First-principles data

With PET-MAD, harmonic, on a structure that the potential relaxed and DFT didn't, we obtain for tungsten oxytetrachloride in I4 (remark: without LO-TO splitting) a top zone-centre optical mode of 842 1/cm.